Simulation summary

ZrGe (zirconium monogermanide) (Pnma) was studied in r2SCAN meta-GGA, where its ρ(300 K) for 8 nm × 8 nm wire (r2SCAN, SOC-corrected where applicable) equals 69.9 μΩ cm, its Drude transport lifetime τtr at room temperature equals 32.1 fs, its phonon-limited resistivity at 77 K from the Ziman formula (r2SCAN, including any spin-orbit correction) equals 3.69 μΩ cm, its r2SCAN plasma frequency equals 2.37 eV, its d ln ρe-ph/dT at room temperature (r2SCAN, SOC-corrected where applicable) equals 0.370 % per K and its r2SCAN electrical resistivity anisotropy ratio (max/min, including any SOC correction) equals 1.14.

titanium niobium carbide (TiNb3C4) (R-3m) (spin-orbit: if heavy) was studied in r2SCAN meta-GGA, where its ρ(300 K) for 8 nm × 8 nm wire (r2SCAN, SOC-corrected where applicable) equals 37.6 μΩ cm.

NbV2C (Cmcm) was studied in r2SCAN meta-GGA, where its ρ(300 K) for 8 nm × 8 nm wire (r2SCAN, SOC-corrected where applicable) equals 31.3 μΩ cm, its τ_Drude (300 K, r2SCAN, SOC-corrected where applicable) equals 18.7 fs, its phonon-limited resistivity at 77 K from the Ziman formula (r2SCAN, including any spin-orbit correction) equals 1.14 μΩ cm, its ħω_p (r2SCAN, incl. any SOC correction) equals 4.03 eV, its d ln ρe-ph/dT at room temperature (r2SCAN, SOC-corrected where applicable) equals 0.429 % per K and its resistivity anisotropy ρ_max/ρ_min equals 1.12.

Within r2SCAN meta-GGA, intermetallic CaZn2 (Imma) is found to have a ρ(300 K) for 8 nm × 8 nm wire (r2SCAN, SOC-corrected where applicable) of 35.8 μΩ cm, a τ_Drude (300 K, r2SCAN, SOC-corrected where applicable) of 10.6 fs, a phonon-limited resistivity at 77 K from the Ziman formula (r2SCAN, including any spin-orbit correction) of 3.89 μΩ cm, a ħω_p (r2SCAN, incl. any SOC correction) of 4.67 eV, a d ln ρe-ph/dT at room temperature (r2SCAN, SOC-corrected where applicable) of 0.351 % per K and a resistivity anisotropy ρ_max/ρ_min of 1.42.

Within r2SCAN meta-GGA, vanadium boride (V2B3) (Cmcm) is found to have a ρ(300 K) for 8 nm × 8 nm wire (r2SCAN, SOC-corrected where applicable) of 20.4 μΩ cm, a Drude transport lifetime τtr at room temperature of 17.8 fs, a phonon-limited resistivity at 77 K from the Ziman formula (r2SCAN, including any spin-orbit correction) of 0.48 μΩ cm, a r2SCAN plasma frequency of 4.60 eV, a d ln ρe-ph/dT at room temperature (r2SCAN, SOC-corrected where applicable) of 0.489 % per K and a r2SCAN electrical resistivity anisotropy ratio (max/min, including any SOC correction) of 1.57.

Ba2N (R-3m) was studied in r2SCAN meta-GGA, where its ρ(300 K) for 8 nm × 8 nm wire (r2SCAN, SOC-corrected where applicable) equals 74.0 μΩ cm, its τ_Drude (300 K, r2SCAN, SOC-corrected where applicable) equals 15.2 fs, its phonon-limited resistivity at 77 K from the Ziman formula (r2SCAN, including any spin-orbit correction) equals 11.04 μΩ cm, its ħω_p (r2SCAN, incl. any SOC correction) equals 2.13 eV, its d ln ρe-ph/dT at room temperature (r2SCAN, SOC-corrected where applicable) equals 0.369 % per K and its resistivity anisotropy ρ_max/ρ_min equals 21.92.

Zr2BN (Cmcm) was studied in r2SCAN meta-GGA, where its ρ(300 K) for 8 nm × 8 nm wire (r2SCAN, SOC-corrected where applicable) equals 41.4 μΩ cm, its τ_Drude (300 K, r2SCAN, SOC-corrected where applicable) equals 10.7 fs, its phonon-limited resistivity at 77 K from the Ziman formula (r2SCAN, including any spin-orbit correction) equals 2.76 μΩ cm, its ħω_p (r2SCAN, incl. any SOC correction) equals 3.79 eV, its d ln ρe-ph/dT at room temperature (r2SCAN, SOC-corrected where applicable) equals 0.440 % per K and its r2SCAN electrical resistivity anisotropy ratio (max/min, including any SOC correction) equals 1.46.

Within r2SCAN meta-GGA, lanthanum gallium arsenide (La2GaAs) (Cmcm) is found to have a ρ(300 K) for 8 nm × 8 nm wire (r2SCAN, SOC-corrected where applicable) of 75.4 μΩ cm, a τ_Drude (300 K, r2SCAN, SOC-corrected where applicable) of 12.2 fs, a phonon-limited resistivity at 77 K from the Ziman formula (r2SCAN, including any spin-orbit correction) of 17.29 μΩ cm, a ħω_p (r2SCAN, incl. any SOC correction) of 2.13 eV, a d ln ρe-ph/dT at room temperature (r2SCAN, SOC-corrected where applicable) of 0.348 % per K and a resistivity anisotropy ρ_max/ρ_min of 16.29.